{"formula": "amorphous Si28B24N54C8H10 cell representing SiBCN with 8 at.% H", "case": "one Kr atom, site: one cell's bottleneck, ring: 4 Si, 3 B, 7 N, center to nearest atom of undisturbed glass: 1.6 Å, shortest contact: Kr–B 2.17 Å", "xc": "r2SCAN on r2SCAN+rVV10 geometries", "remark": "not checked against measurements; the glass is a bond-switching model", "percolation barrier for permeation through the glass, measured from the free gas [eV]": 6.11, "diffusion barrier (highest point on the lowest-barrier path through the glass, relative to the lowest-energy site) [eV]": 5.79}
{"formula": "an isolated pair of neutral He and Sb atoms", "case": "lowest electronic state found, spin-unrestricted", "xc": "scalar-relativistic r2SCAN", "⟨S²⟩ at 0.1 Å": 0.76, "⟨S²⟩ at 0.125 Å": 0.76, "⟨S²⟩ at 0.15 Å": 0.76, "⟨S²⟩ at 0.2 Å": 0.76, "⟨S²⟩ at 0.25 Å": 0.76, "⟨S²⟩ at 0.3 Å": 0.76}